vanadium tin platinum telluride VSn<sub>2</sub>PtTe<sub>8</sub> [P3m1, No. 156] by rev-vdW-DF2 -> formation energy from the elements -0.2 eV atom⁻¹